When Nd3AgSiS7 [P63] is calculated with DFT (r2SCAN), the ρ<sub>calc</sub> is 4.96 g/cm3 and the formation energy ΔE<sub>cp</sub> relative to the most competing phases is -32 meV atom⁻¹.
We ran DFT (r2SCAN) on FeSi-type osmium monosilicide and found that its ρ<sub>calc</sub> is 13.46 g/cm3, its formation energy ΔE<sub>cp</sub> relative to the most competing phases is -2 meV atom⁻¹ and its cohesive energy (E<sub>coh</sub>) is 6.73 eV/atom. In experiments on it, the density is 13.71 g/cm³ (FeSi type).
When MoTeS [P-3m1] is calculated with optB86b-vdW, the ρ<sub>calc</sub> is 6.50 g/cm3, the formation energy ΔE<sub>cp</sub> relative to the most competing phases is 77 meV atom⁻¹ and the total DOS at the Fermi energy is 0.06 per eV per atom.
When tetragonal ordered InAs<sub>0.5</sub>P<sub>0.5</sub> [P-4m2, tetragonal] is calculated with r2SCAN+rVV10, the ρ<sub>calc</sub> is 5.20 g/cm3, the formation energy ΔE<sub>cp</sub> relative to the most competing phases is 5 meV atom⁻¹ and the cohesive energy (E<sub>coh</sub>) is 3.33 eV/atom.
We ran DFT (r2SCAN) on hexagonal HoHfB<sub>4</sub> [P6/mmm, hexagonal] and found that its ρ<sub>calc</sub> is 9.92 g/cm3, its formation energy ΔE<sub>cp</sub> relative to the most competing phases is -17 meV atom⁻¹ and its total DOS at the Fermi energy is 0.20 per eV per atom.
When cubic Ga<sub>4</sub>BiSb<sub>3</sub> [P-43m, cubic] is calculated with r2SCAN+rVV10, the ρ<sub>calc</sub> is 6.07 g/cm3, the formation energy ΔE<sub>cp</sub> relative to the most competing phases is 5 meV atom⁻¹, the cohesive energy (E<sub>coh</sub>) is 3.03 eV/atom and the total DOS at the Fermi energy is 0.00 per eV per atom.
We ran DFT (r2SCAN) on orthorhombic Na<sub>2</sub>Sn<sub>3</sub>O<sub>7</sub> [Pnma, orthorhombic] and found that its ρ<sub>calc</sub> is 5.59 g/cm3, its formation energy ΔE<sub>cp</sub> relative to the most competing phases is 43 meV atom⁻¹ and its cohesive energy (E<sub>coh</sub>) is 4.51 eV/atom.
We ran r2SCAN+rVV10 on FeCo4Al [C2/m] and found that its ρ<sub>calc</sub> is 7.81 g/cm3, its formation energy ΔE<sub>cp</sub> relative to the most competing phases is 59 meV atom⁻¹, its cohesive energy (E<sub>coh</sub>) is 4.96 eV/atom and its total DOS at the Fermi energy is 0.73 per eV per atom.